Simulation summary

| Crystal | Symmetry | Functional | Hyperbolic bandwidth [eV] | avg. Im ε<sub>inter</sub> for λ from 800 to 2500 nm |
|---|---|---|---|---|
| Y6Rh5Pd | Cmmm | r2SCAN | 0.00 | 34 |
| YMgPd | P-62m | r2SCAN | 0.00 | 42 |
| BaAu<sub>2</sub>Zn | Pnma, orthorhombic | r2SCAN | 0.00 | 31 |
| NdZn<sub>2</sub> | Imma, orthorhombic | r2SCAN | 0.00 | 37 |
| HfNiZn<sub>2</sub> | Cmcm, orthorhombic | r2SCAN | 0.00 | 37 |
| TiRh<sub>6</sub>Al | P4/mmm, tetragonal | r2SCAN | 0.00 | 60 |
| BaLa<sub>2</sub>Rh<sub>9</sub> | R-3m, rhombohedral | r2SCAN | 0.00 | 53 |
| Ni<sub>3</sub>AuGa<sub>2</sub> | P4/mmm, tetragonal | r2SCAN | 0.00 | 27 |
| BaAg<sub>3</sub>Ga | Imma, orthorhombic | r2SCAN | 0.00 | 35 |
| PtGa | Pnma, orthorhombic | r2SCAN | 0.00 | 13 |
| LaY<sub>5</sub>Ag<sub>6</sub> | Cmmm, orthorhombic | r2SCAN | 0.00 | 30 |
| CaRhZn | Imma | r2SCAN | 0.00 | 39 |
| Na3Pt9B5 | Cmcm | r2SCAN | 0.03 | 37 |
| Ba<sub>3</sub>Zn<sub>2</sub>In | P4/mmm, tetragonal | r2SCAN | 0.00 | 27 |
| Ni<sub>3</sub>AuGe<sub>6</sub> | R-3m, rhombohedral | r2SCAN | 0.00 | 38 |
| AgAuZn<sub>4</sub> | C2/m, monoclinic | r2SCAN | 0.00 | 36 |
| HfZrNbAu | P4mm, tetragonal | r2SCAN | 0.00 | 40 |
| Pt<sub>2</sub>Cu<sub>5</sub>Ge | Pbam, orthorhombic | r2SCAN | 0.00 | 49 |
| SrPt<sub>2</sub>Zn<sub>5</sub> | Immm, orthorhombic | r2SCAN | 0.00 | 41 |
| Rh<sub>6</sub>Sn<sub>3</sub>B<sub>2</sub>Bi<sub>2</sub> | P-62m, hexagonal | r2SCAN | 0.00 | 47 |
| ZrNi<sub>9</sub>Sb<sub>2</sub> | P4/mmm, tetragonal | r2SCAN | 0.00 | 46 |
| ScMgRuPd | P4mm, tetragonal | r2SCAN | 0.00 | 36 |
| Sc3Ti2TaN6 | C2/m | r2SCAN | 0.00 | 13 |
| Y<sub>6</sub>AsP<sub>2</sub>S<sub>3</sub> | C2/m, monoclinic | r2SCAN | 0.00 | 2.7 |
| Co2Ni3 | R-3m | r2SCAN | 0.00 | 36 |
| CaInSn<sub>4</sub> | Cmmm, orthorhombic | r2SCAN | 0.00 | 69 |
| CaY<sub>2</sub>Au<sub>2</sub> | P4/mbm, tetragonal | r2SCAN | 0.00 | 37 |
| Mg<sub>5</sub>Ag<sub>4</sub>Ge | P4/mmm, tetragonal | r2SCAN | 0.00 | 37 |
| Sc<sub>2</sub>RhIrAl<sub>4</sub> | Amm2, orthorhombic | r2SCAN | 0.00 | 34 |
| Sc<sub>4</sub>SnC<sub>2</sub>Sb | P-6m2, hexagonal | r2SCAN | 0.32 | 22 |
| CuAg<sub>5</sub>Ga<sub>4</sub> | C2/m, monoclinic | r2SCAN | 0.00 | 63 |
| Ba<sub>2</sub>AgZn<sub>6</sub>Al | C2/m, monoclinic | r2SCAN | 0.00 | 47 |